We ran SevenNet-0 (machine-learned potential) on La2YC3O9F3 (Amm2) (remark: doubtful: the cell and its end members may not have kept one structure) and found that its alloy formation enthalpy from the P-62m parent compounds LaCO3F and YCO3F is 5.978 meV per atom.